PBEsol on HSE06 geometries run on alpha-quartz SiO2 (P3_221, #154), Ge_Si-O_i associate, charge +2, spin 1, about C1 symmetry, nucleus: O with 1 O at 1.22 Å, part of the defect and with the most spin finished: ¹⁷O A_iso = -12.9 MHz, anisotropic part b of the ¹⁷O hyperfine interaction (A∥ = a_iso + 2b) = 49.9 MHz, ¹⁷O nuclear quadrupole coupling e²Qq/h = -8.83 MHz, ∫(ρ↑ − ρ↓) dV over the atom's Voronoi cell = 1.087 electrons
r²SCAN on HSE06 geometries run on monoclinic ZrO2, As_Zr, charge 0, spin 1/2, about C1 symmetry, nucleus: O with 3 Zr at 2.10 to 2.18 Å, 2.62 Å from the atom with the most spin (remark: this charge is never the stable one; in a test radical the isotropic part was over 25% off the all-electron value) finished: ¹⁷O A_iso = -45.6 MHz, anisotropic part b of the ¹⁷O hyperfine interaction (A∥ = a_iso + 2b) = -13.6 MHz
PBEsol on HSE06 geometries run on wurtzite ZnO (P63mc), N on O's site next to a vacancy of Zn, charge -2, spin 1/2, about Cs symmetry, nucleus: O with 4 Zn at 1.95 to 1.99 Å, 3.26 Å from the atom with the most spin, mean of 2 alike finished: ¹⁷O A_iso = 2.72 MHz, anisotropic part b of the ¹⁷O hyperfine interaction (A∥ = a_iso + 2b) = -0.17 MHz, ¹⁷O nuclear quadrupole coupling e²Qq/h = 0.52 MHz, ∫(ρ↑ − ρ↓) dV over the atom's Voronoi cell = -0.002 electrons
DD-PBE0 on HSE06 geometries run on hafnon (HfSiO4), V_O-V_O associate, charge -1, spin 1/2, about C1 symmetry, nucleus: O with 1 Si at 1.62 Å and 2 Hf at 2.23 to 2.27 Å, 2.27 Å from the atom with the most spin (remark: this charge is never the stable one) finished: ¹⁷O A_iso = -20.0 MHz, anisotropic part b of the ¹⁷O hyperfine interaction (A∥ = a_iso + 2b) = -1.62 MHz, ¹⁷O nuclear quadrupole coupling e²Qq/h = 2.97 MHz, ∫(ρ↑ − ρ↓) dV over the atom's Voronoi cell = 0.025 electrons
PBEsol on HSE06 geometries run on bixbyite In2O3, Cr_In, charge 0, spin 3/2, on the In site with 6 O at a mean 2.18 Å, about S6 symmetry, nucleus: O with 4 In at 2.13 to 2.22 Å, 4.09 Å from the atom with the most spin, mean of 6 alike finished: ¹⁷O A_iso = -3.74 MHz, anisotropic part b of the ¹⁷O hyperfine interaction (A∥ = a_iso + 2b) = -0.19 MHz, ¹⁷O nuclear quadrupole coupling e²Qq/h = 1.29 MHz, ∫(ρ↑ − ρ↓) dV over the atom's Voronoi cell = 0.007 electrons
r²SCAN on HSE06 geometries run on β-Ga2O3 (C2/m, #12), Cu_Ga, charge +1, spin 3/2, on the Ga site with 6 O at a mean 2.00 Å, about Cs symmetry, nucleus: O with 3 Ga at 1.88 to 2.10 Å and 1 Cu at 1.94 Å, 1.94 Å from the atom with the most spin (remark: in a test radical the isotropic part was over 25% off the all-electron value) finished: ¹⁷O A_iso = -21.0 MHz, anisotropic part b of the ¹⁷O hyperfine interaction (A∥ = a_iso + 2b) = -11.5 MHz
PBEsol on HSE06 geometries run on monoclinic HfO2 (P2_1/c, #14), Cu_Hf, charge -1, spin 1, about C1 symmetry, nucleus: O with 3 Hf at 2.13 to 2.22 Å and 1 Cu at 2.15 Å, 2.15 Å from the atom with the most spin (remark: the ground state is unsure) finished: ¹⁷O A_iso = -15.5 MHz, anisotropic part b of the ¹⁷O hyperfine interaction (A∥ = a_iso + 2b) = -9.39 MHz, ¹⁷O nuclear quadrupole coupling e²Qq/h = -2.21 MHz, ∫(ρ↑ − ρ↓) dV over the atom's Voronoi cell = 0.123 electrons
r²SCAN on HSE06 geometries run on rutile TiO2 (P42/mnm), Fe on Ti's site, charge +2, spin 2, about Cs symmetry, nucleus: O with 3 Ti at 1.94 to 1.98 Å, 4.14 Å from the atom with the most spin, mean of 2 alike (remark: in a test radical the isotropic part was over 25% off the all-electron value) finished: ¹⁷O A_iso = -1.16 MHz, anisotropic part b of the ¹⁷O hyperfine interaction (A∥ = a_iso + 2b) = -1.12 MHz